First-principles data

Compound & Case & Functional & Length of the new Si-C bond in the product [Å] \\
\hline
H/Si(110) (1 H on each first-layer Si) & reaction Si-H* + Hf(MeCp)2Me(OMe) → Si-Me* + HfH(MeCp)2(OMe) (Hf(MeCp)2Me(OMe) = methoxo(methyl)bis(methylcyclopentadienyl)hafnium), lateral cell area: 1.25 nm² & r²SCAN+rVV10 & 1.89 \\